First-principles data

bare Ni(111), etch step CH3F(g) → CH3 (on 3 Ni) + F (on 3 Ni) (CH3F breaking its C-F bond), 0.83 nm² cell by r²SCAN+rVV10 → Bader charge on the reacting C atom in the transition state 0.09 e, Bader charge on the reacting F atom in the transition state -0.66 e